First-principles data

1. amorphous In-Ga oxide (In:Ga = 2:1), In atom (bonded to 6 O; 3.38 Å from the defect) at an O vacancy (charge +2; the missing O was bonded to 2 In and 1 Ga; nearest metals Ga at 1.8 Å, In at 2.5 Å, In at 2.6 Å, In at 2.9 Å and In at 3.4 Å): LAK on r²SCAN geometries (remark: such values missed their lab check, which had only other elements; a learned potential made the glass; includes a lasting rearrangement of the glass) ¹¹⁵In NQCC (C_Q) 170 MHz
2. amorphous In-Ga-Zn-O (In:Ga:Zn = 1:3:2), In atom (neighbours O at 2.11, 2.12, 2.15 and 2.19 Å; H at 1.80 Å; nearest metal Zn at 3.00 Å; 1.8 Å from the defect) at interstitial H (charge -1; as H on metal; nearest metals In at 1.8 Å, Zn at 2.0 Å, In at 2.8 Å, Ga at 2.9 Å and Zn at 3.2 Å): HSE06 on r²SCAN geometries (remark: such values missed their lab check, which had only other elements; a learned potential made the glass; usually not the lowest form at this charge) ¹¹⁵In NQCC (C_Q) -83 MHz, electric field gradient asymmetry parameter 0.79
3. amorphous InGaZnO4, In atom (bonded to 5 O; 3.02 Å from the defect) at interstitial H (charge -1; as a hydroxyl; nearest metals Ga at 2.2 Å, Ga at 2.5 Å, Ga at 2.7 Å, Zn at 2.8 Å and In at 3.0 Å): HSE06 on r²SCAN geometries (remark: such values missed their lab check, which had only other elements; a learned potential made the glass; metals trap two of the electrons, and in HSE06 such forms are almost never as stable as charge +1; includes a lasting rearrangement of the glass) ¹¹⁵In NQCC (C_Q) 238 MHz
4. amorphous InGaO_x (In/Ga = 3/1), In atom (bonded to 5 O; to 7 O without the defect; 3.68 Å from the defect) at interstitial H (charge -1; as H on metal; nearest metals Ga at 1.5 Å, In at 2.3 Å, In at 2.5 Å, In at 3.3 Å and Ga at 3.4 Å): HSE06 on r²SCAN geometries (remark: such values missed their lab check, which had only other elements; a learned potential made the glass; usually not the lowest form at this charge; includes a lasting rearrangement of the glass) ¹¹⁵In NQCC (C_Q) -281 MHz
5. amorphous In-Zn oxide (In:Zn = 2:1), In atom (bonded to 6 O at 2.08 to 2.56 Å), defect-free, quenched sample 1: LAK on r²SCAN geometries (remark: such values missed their lab check, which had only other elements; a learned potential made the glass; the sign means little, as η is near 1) ¹¹⁵In NQCC (C_Q) 210 MHz
6. amorphous In-Zn oxide (In:Zn = 1:3), In atom (bonded to 5 O; 2.57 Å from the defect) at an O vacancy (charge +2; the missing O was bonded to 2 In and 2 Zn; nearest metals Zn at 1.8 Å, Zn at 2.4 Å, In at 2.6 Å, Zn at 2.6 Å and In at 2.7 Å): DFT (r2SCAN) (remark: such values missed their lab check, which had only other elements; a learned potential made the glass; the sign means little, as η is near 1) ¹¹⁵In NQCC (C_Q) 121 MHz, electric field gradient asymmetry parameter 0.99
7. amorphous In-Ga-Zn-O (In:Ga:Zn = 4:2:3), In atom (bonded to 6 O; 3.99 Å from the defect) at an O vacancy (charge +2; the missing O was bonded to 1 In, 1 Ga and 1 Zn; nearest metals Zn at 2.2 Å, In at 2.2 Å, Ga at 2.3 Å, Zn at 3.3 Å and In at 3.4 Å): HSE06 on r²SCAN geometries (remark: such values missed their lab check, which had only other elements; a learned potential made the glass) ¹¹⁵In NQCC (C_Q) -110 MHz
8. amorphous In2O3, In atom (bonded to 5 O; 2.84 Å from the defect) at interstitial H (charge -1; as a hydroxyl; nearest metals In at 2.6 Å, In at 2.7 Å, In at 2.7 Å, In at 2.8 Å and In at 2.9 Å): HSE06 on r²SCAN geometries (remark: such values missed their lab check, which had only other elements; a learned potential made the glass; it may ionize in a larger cell; metals trap two of the electrons, and in HSE06 such forms are almost never as stable as charge +1) ¹¹⁵In NQCC (C_Q) 175 MHz
9. amorphous In-Ga-Zn-O (In:Ga:Zn = 2:1:1), In atom (bonded to 5 O at 2.09 to 2.16 Å), pristine structure from quench run 7: r²SCAN with semicore states (remark: such values missed their lab check, which had only other elements; a learned potential made the glass) ¹¹⁵In NQCC (C_Q) 200 MHz
10. amorphous In-Ga-Zn-O (In:Ga:Zn = 1:1:2), In atom (bonded to 6 O; 3.68 Å from the defect) at an O vacancy holding one H (charge +1; as H on metal; the missing O was bonded to 1 In, 1 Ga and 2 Zn; nearest metals In at 2.0 Å, Zn at 2.3 Å, Zn at 2.4 Å, Ga at 2.7 Å and Zn at 3.5 Å): HSE06 on r²SCAN geometries (remark: such values missed their lab check, which had only other elements; a learned potential made the glass; includes a lasting rearrangement of the glass) ¹¹⁵In NQCC (C_Q) 241 MHz
11. amorphous InZnO_x (In/Zn = 5/1), In atom (bonded to 6 O; 2.88 Å from the defect) at interstitial H (charge -1; as a hydroxyl; nearest metals In at 2.7 Å, In at 2.8 Å, In at 2.8 Å, In at 2.8 Å and In at 2.9 Å): HSE06 on r²SCAN geometries (remark: such values missed their lab check, which had only other elements; a learned potential made the glass; metals trap two of the electrons, and in HSE06 such forms are almost never as stable as charge +1; includes a lasting rearrangement of the glass) ¹¹⁵In NQCC (C_Q) 304 MHz
12. amorphous InGaO_x (In/Ga = 1/1), In atom (with a share of the trapped electrons; neighbours O at 2.15, 2.23, 2.31, 2.48, 2.56 and 2.58 Å; nearest metal In at 2.87 Å; 3.04 Å from the defect) at interstitial H (charge -1; as a hydroxyl; nearest metals In at 2.7 Å, In at 2.7 Å, Ga at 2.9 Å, In at 3.0 Å and In at 3.0 Å): LAK on r²SCAN geometries (remark: such values missed their lab check, which had only other elements; a learned potential made the glass; metals trap two of the electrons, and in HSE06 such forms are almost never as stable as charge +1) ¹¹⁵In NQCC (C_Q) -335 MHz, electric field gradient asymmetry parameter 0.31